rev-vdW-DF2//r²SCAN+rVV10 gives the reaction O(surface) + F2(g) → 2 F(surface) + 1/2 O2(g) on fluorinated anatase TiO2(101), with 5.2 terminal F and 5.2 bridging F per nm², after replacing 5.2 O per nm² by 2 F each (1.16 nm² cell) (remark: not checked against measurements; a rebuilt layer, which a real surface needn't reach) a ΔE_r averaged over coverage from 0 to this value of -3.79 eV. HSE06//r²SCAN+rVV10 gives the reaction H(g) → H(surface) on Ge(110), each top Ge atom capped by one H, after adsorption of 1.5 H nm⁻² (1.36 nm² cell) (remark: r2SCAN+rVV10 missed its lab check on metals; a rebuilt layer, which a real surface needn't reach) a ΔE_r averaged over coverage from 0 to this value of -1.96 eV. r²SCAN+rVV10 predicts that the reaction H2S(g) → S(surface) + H2(g) on S adsorbed on clean Si(100)-p(2×2) with tilted dimers, 1.7 atoms/nm² (1.18 nm² cell) (remark: this method missed its lab check on metals) has a ΔE_r averaged over coverage from 0 to this value of -1.73 eV. RPBE//r²SCAN+rVV10 gives the reaction H2O(g) → O(surface) + H2(g) on O-adsorbed Ag(111) (θ = 20.8 O/nm², initially adsorbate-free surface) (0.86 nm² cell) (remark: r2SCAN+rVV10 missed its lab check; a rebuilt layer, which a real surface needn't reach; the slab may be too thin) a ΔE_r averaged over coverage from 0 to this value of 2.40 eV. rev-vdW-DF2//r²SCAN+rVV10 gives the reaction 1/2 O2(g) → O(surface) on O-adsorbed Ir(111) (θ = 23.6 O/nm², initially adsorbate-free surface) (0.76 nm² cell) (remark: r2SCAN+rVV10 missed its lab check; a rebuilt layer, which a real surface needn't reach; r2SCAN+rVV10's magnetism here may be an artefact) a ΔE_r averaged over coverage from 0 to this value of -1.12 eV and a mean reaction energy between 15.7 nm⁻² and this coverage of -0.91 eV. RPA@PBEsol//r²SCAN+rVV10 predicts that the reaction O(surface) + 2 HF(g) → 2 F(surface) + H2O(g) on rearranged form of fluorinated α-Al2O3(1-102), with terminal F and bridging F, after replacing 0.8 O per nm² by 2 F each (1.22 nm² cell) (remark: not checked against measurements; a rebuilt layer, which a real surface needn't reach) has a ΔE_r averaged over coverage from 0 to this value of -1.43 eV. RPBE//r²SCAN+rVV10 gives the reaction N(surface) + 3/2 Br2(g) → 3 Br(surface) + 1/2 N2(g) on GaN(101̄0), bare before modification, with each of 3.0 N per nm² replaced by 3 Br (0.99 nm² cell) (remark: not checked against measurements; a rebuilt layer, which a real surface needn't reach) a ΔE_r averaged over coverage from 0 to this value of -3.33 eV. rev-vdW-DF2//r²SCAN+rVV10 gives the reaction 1/2 Cl2(g) → Cl(surface) on rearranged form of bare β-Si3N4(0001), after adsorbing 12.0 Cl per nm² (1.50 nm² cell) (remark: not checked against measurements; a rebuilt layer, which a real surface needn't reach; its edge-sharing tetrahedra may be unusually reactive) a ΔE_r averaged over coverage from 0 to this value of -1.43 eV and a mean reaction energy between 9.3 nm⁻² and this coverage of -0.86 eV. HSE06//r²SCAN+rVV10 gives the reaction HBr(g) → HBr(surface, split or whole) on previously adsorbate-free (110) face of rutile-structure GeO₂ loaded with 8.4 HBr per square nanometer (1.07 nm² cell) (remark: not checked against measurements; a rebuilt layer, which a real surface needn't reach; sensitive to the slab's thickness) a ΔE_r averaged over coverage from 0 to this value of -0.72 eV and a mean reaction energy between 5.6 nm⁻² and this coverage of -0.56 eV. HSE06//r²SCAN+rVV10 predicts that the reaction O(surface) + 2 HCl(g) → 2 Cl(surface) + H2O(g) on Cu₂O(111), bare before modification, with each of 0.8 O per nm² replaced by 2 Cl (1.24 nm² cell) (remark: not checked against measurements; a rebuilt layer, which a real surface needn't reach) has a ΔE_r averaged over coverage from 0 to this value of -2.41 eV. RPBE//r²SCAN+rVV10 gives the reaction 1/2 F2(g) → F(surface) on ZrN(100) surface carrying 9.5 adsorbed fluorine atoms per nm², with no adsorbates beforehand (0.84 nm² cell) (remark: not checked against measurements; a rebuilt layer, which a real surface needn't reach; its electronic state is in doubt) a ΔE_r averaged over coverage from 0 to this value of -4.39 eV and a mean reaction energy between 7.2 nm⁻² and this coverage of -4.25 eV. HSE06//r²SCAN+rVV10 gives the reaction O(surface) + F2(g) → 2 F(surface) + 1/2 O2(g) on initially bare tetragonal SrTiO3(001), SrO-ended, after replacing 9.9 O per nm² by 2 F each (1.21 nm² cell) (remark: not checked against measurements; a rebuilt layer, which a real surface needn't reach) a ΔE_r averaged over coverage from 0 to this value of -5.51 eV. r²SCAN+rVV10 predicts that the reaction O(g) → O(surface) on initially bare Si0.5Ge0.5(100), with buckled dimers (p(2×2)), after adsorbing 3.3 O per nm² (1.23 nm² cell) (remark: this method missed its lab check on metals; a rebuilt layer, which a real surface needn't reach; one random arrangement of the alloy) has a ΔE_r averaged over coverage from 0 to this value of -6.83 eV. RPBE//r²SCAN+rVV10 predicts that the reaction OH(surface) + HBr(g) → Br(surface) + H2O(g) on hydroxyl-covered MgO(111) with a starting bridging OH coverage of 13.1 nm⁻², after ligand exchange of 1.1 OH per nm² for Br (0.92 nm² cell) (remark: not checked against measurements) has a ΔE_r averaged over coverage from 0 to this value of -0.30 eV. RPBE//r²SCAN+rVV10 predicts that the reaction HBr(g) → Br(surface) + 1/2 H2(g) on Br-adsorbed Pd(111) (θ = 3.8 Br/nm², initially adsorbate-free surface) (0.79 nm² cell) (remark: r2SCAN+rVV10 missed its lab check; its electronic state is in doubt; r2SCAN+rVV10's magnetism here may be an artefact) has a ΔE_r averaged over coverage from 0 to this value of -0.79 eV. rev-vdW-DF2//r²SCAN+rVV10 predicts that the reaction HI(g) → I(surface) + 1/2 H2(g) on initially bare InP(110), after adsorbing 4.1 I per nm² (1.47 nm² cell) (remark: r2SCAN+rVV10 missed its lab check on metals; a rebuilt layer, which a real surface needn't reach) has a ΔE_r averaged over coverage from 0 to this value of -1.33 eV. HSE06//r²SCAN+rVV10 predicts that the reaction N(surface) + 3/2 F2(g) → 3 F(surface) + 1/2 N2(g) on AlN(0001) carrying 0.75 F per outermost Al atom, with 3.0 N/nm² each replaced by 3 F (1.00 nm² cell) (remark: not checked against measurements; a rebuilt layer, which a real surface needn't reach; the polar slab has an unscreened field) has a ΔE_r averaged over coverage from 0 to this value of -11.77 eV. HSE06//r²SCAN+rVV10 predicts that the reaction F(g) → F(surface) on GaAs(110) surface carrying 13.3 adsorbed fluorine atoms per nm², with no adsorbates beforehand (1.35 nm² cell) (remark: r2SCAN+rVV10 missed its lab check on metals; a rebuilt layer, which a real surface needn't reach) has a ΔE_r averaged over coverage from 0 to this value of -4.12 eV. r²SCAN+rVV10 predicts that the reaction H(surface) + 1/2 Br2(g) → Br(surface) + 1/2 H2(g) on 4H-SiC(0001̄) surface with every top-layer C capped by one H, after 9.2 H per nm² are exchanged for Br (0.98 nm² cell) (remark: this method missed its lab check on metals; a rebuilt layer, which a real surface needn't reach; on the hexagonally stacked one of this polytype's two terraces) has a ΔE_r averaged over coverage from 0 to this value of 0.80 eV. RPBE//r²SCAN+rVV10 predicts that the reaction HF(g) → HF(surface, split or whole) on restructured a-SiO₂ with F after adsorption of 5.5 HF molecules per nm² (1.45 nm² cell) (remark: not checked against measurements; a rebuilt layer, which a real surface needn't reach; one patch of a glass that a learned potential made) has a mean reaction energy between 4.1 nm⁻² and this coverage of -0.53 eV. rev-vdW-DF2//r²SCAN+rVV10 gives the reaction H2S(g) → S(surface) + H2(g) on S-adsorbed Ru(101̄0) (θ = 13.1 S/nm², initially adsorbate-free surface) (0.92 nm² cell) (remark: r2SCAN+rVV10 missed its lab check; a rebuilt layer, which a real surface needn't reach; r2SCAN+rVV10's magnetism here may be an artefact) a ΔE_r averaged over coverage from 0 to this value of -1.63 eV. RPBE//r²SCAN+rVV10 predicts that the reaction N(surface) + 3 HF(g) → 3 F(surface) + NH3(g) on initially bare NbN(100), after replacing 7.7 N per nm² by 3 F each (0.78 nm² cell) (remark: not checked against measurements; a rebuilt layer, which a real surface needn't reach; r2SCAN+rVV10's magnetism here may be an artefact; the slab may be too thin) has a ΔE_r averaged over coverage from 0 to this value of -2.53 eV and a mean reaction energy between 5.2 nm⁻² and this coverage of -2.61 eV. HSE06//r²SCAN+rVV10 gives the reaction HF(g) → HF(surface, split or whole) on initially bare diamond(100), with symmetric dimers (2×1), after adsorbing 15.8 HF per nm² (1.01 nm² cell) (remark: r2SCAN+rVV10 missed its lab check on metals; r2SCAN+rVV10's magnetism here may be an artefact) a ΔE_r averaged over coverage from 0 to this value of -1.72 eV and a mean reaction energy between 11.9 nm⁻² and this coverage of -0.32 eV. RPBE//r²SCAN+rVV10 predicts that the reaction N(surface) + 3 HCl(g) → 3 Cl(surface) + NH3(g) on VN(100), bare before modification, with each of 3.0 N per nm² replaced by 3 Cl (0.67 nm² cell) (remark: not checked against measurements; a rebuilt layer, which a real surface needn't reach; its electronic state is in doubt) has a ΔE_r averaged over coverage from 0 to this value of -1.44 eV and a mean reaction energy between 1.5 nm⁻² and this coverage of -1.17 eV.